DFT results

r²SCAN run on monoclinic Mg4SiS6 (space group Cc, monoclinic) finished: formation energy per atom = -1.41 eV atom⁻¹
HSE run on rhombohedral Sr3PtAs2 (space group R-3c, rhombohedral) finished: formation energy per atom = -1.23 eV atom⁻¹